Ti8Sn4ON3 [P-3m1]
functional: DFT-r2SCAN
C11: 195 GPa
C12: 62.5 GPa
C13: 129 GPa
C33: 240 GPa
C44: 85.5 GPa
C14: -2.9 GPa

LaSe2 [P2_1/c]
functional: r2SCAN+rVV10
C46: 1.2 GPa

LaAg(SeO4)2 [P-1]
functional: DFT-r2SCAN
C11: 118 GPa
C12: 48.4 GPa
C13: 31.7 GPa
C22: 107 GPa
C23: 43.1 GPa
C33: 92.5 GPa

K2AgSbS4 [Pnn2]
functional: r2SCAN+rVV10
C44: 11.0 GPa
C55: 13.2 GPa
C66: 17.3 GPa

LaPdAl2 [Cmcm]
functional: DFT-r2SCAN
C44: 41.1 GPa
C55: 16.4 GPa
C66: 40.3 GPa

CoAl2 [Fd-3m]
functional: DFT-r2SCAN
C11: 283 GPa
C12: 74.4 GPa
C44: 71.5 GPa

La3ScAl8 [R3m]
functional: DFT-r2SCAN
C11: 134 GPa
C12: 42.5 GPa
C13: 45.5 GPa
C33: 130 GPa
C44: 52.3 GPa
C14: 7.2 GPa

Mg16PtAl12 [Cm]
functional: DFT-r2SCAN
C46: -1.8 GPa

A-type Eu2O3
functional: DFT-r2SCAN
C11: 238 GPa
C12: 123 GPa
C13: 94.3 GPa
C33: 143 GPa
C44: 79.4 GPa
C14: 37.2 GPa

CaV2B6 [Immm]
functional: DFT-r2SCAN
C44: 179 GPa
C55: 208 GPa
C66: 194 GPa

CsCdAuS2 [Cmme]
functional: r2SCAN+rVV10
C11: 40.2 GPa
C12: 11.3 GPa
C13: 17.7 GPa
C22: 45.2 GPa
C23: 26.8 GPa
C33: 42.1 GPa

BaGeTe3 [C2/m]
functional: r2SCAN+rVV10
C46: 3.7 GPa

ordered Sr0.5Ca0.5Bi2 [Pm]
functional: r2SCAN+rVV10
C44: 24.2 GPa
C55: 12.8 GPa
C66: 31.8 GPa
C15: -1.4 GPa
C25: -1.4 GPa
C35: -1.4 GPa

BiFeSc2O6 [R3]
functional: r2SCAN+U
C15: 12.7 GPa

SrMg9Ir2 [I4_1/amd]
functional: DFT-r2SCAN
C11: 95.6 GPa
C12: 43.2 GPa
C13: 25.6 GPa
C33: 94.4 GPa
C44: 26.8 GPa
C66: 28.5 GPa

PdN2F3 [C2/m]
functional: r2SCAN+rVV10
C44: 14.6 GPa
C55: 6.0 GPa
C66: 5.4 GPa
C15: 2.4 GPa
C25: -5.5 GPa
C35: -0.4 GPa

MnAu4Sn [P4/mmm]
functional: DFT-r2SCAN
C11: 122 GPa
C12: 108 GPa
C13: 102 GPa
C33: 172 GPa
C44: 29.7 GPa
C66: 49.0 GPa

Zn2Ga5Al4 [P-1]
functional: DFT-r2SCAN
C24: -0.3 GPa
C25: 1.8 GPa
C26: -1.4 GPa
C34: -1.4 GPa
C35: 0.8 GPa
C36: -1.4 GPa

Mn3CrSn2(PO4)6 [P1]
functional: r2SCAN+U
C11: 196 GPa
C12: 111 GPa
C13: 99.3 GPa
C22: 212 GPa
C23: 118 GPa
C33: 212 GPa

KFeF3 [Cmmm]
functional: r2SCAN+U
C44: 28.0 GPa
C55: 20.2 GPa
C66: 11.9 GPa

RbTlSiS3 [C2/m]
functional: r2SCAN+rVV10
C46: 1.2 GPa

Na6P4O10·4H2O [P-1]
functional: DFT-r2SCAN
C44: 22.8 GPa
C55: 16.7 GPa
C66: 24.5 GPa
C14: -0.1 GPa
C15: -1.5 GPa
C16: -2.9 GPa

Mg5Pd6As [Cmmm]
functional: DFT-r2SCAN
C11: 177 GPa
C12: 47.2 GPa
C13: 103 GPa
C22: 176 GPa
C23: 109 GPa
C33: 119 GPa

PdPtZn6 [P4/mmm]
functional: DFT-r2SCAN
C11: 169 GPa
C12: 120 GPa
C13: 128 GPa
C33: 165 GPa
C44: 70.1 GPa
C66: 64.5 GPa